First-principles data

formula & symmetry & system & theory & remark & energy relative to the Cc order [meV/atom] \\
\hline
Hg2 Mg1 S3 & Cm & Imm2-ordered & r2SCAN0 & doubtful: it includes the strain energy of another functional's geometry & 0.137 \\
Al2 As3 In1 & Cm & Cm-ordered & SCAN0 & doubtful: it includes the strain energy of another functional's geometry & 9.464 \\
CuInSeS & Cc & P1 order with 67% unlike pairs & r2SCAN+SOC & doubtful: it includes the strain energy of another functional's geometry & -0.008 \\
Hg3 Se1 Te2 & Cm & Cm-ordered & r2SCAN & - & 4.075 \\
As1 Cd1 Ge1 P1 & Pc & - & LDA & doubtful: it includes the strain energy of another functional's geometry & 2.084 \\
Mg3 S2 Se1 & Imm2 & - & PET-OMAD-S+D3(BJ) (machine-learned potential) & - & 0.171 \\
Al1 Ga1 S1 Se2 & Cm & Cm ordering, 71% unlike pairs & PET-OMAD-S (machine-learned potential) & - & 0.288 \\
Cu2 Si1 Te3 & Cm & Imm2-ordered & PET-MAD-S 1.6 (machine-learned potential) & - & 0.185 \\
Mg1 Te3 Zn2 & Cm & - & HSE06 & - & 3.081 \\
Cd2 Mg1 Te3 & Cm & Imm2-ordered & TM & doubtful: it includes the strain energy of another functional's geometry & -0.041 \\
Cu2GeS3 & Cm & Imm2 order & vdW-DF-C09 & doubtful: it includes the strain energy of another functional's geometry & -0.169 \\
Hg1 Se1 Te1 Zn1 & C2 & P1 ordering, 67% unlike pairs & PBEsol & - & 8.033 \\